Within r²SCAN, aluminum-site silicon in tetragonal RhGa4Al in I4/mcm (1 in every 4 substituted) is found to have a volume change per atom of -0.270 %.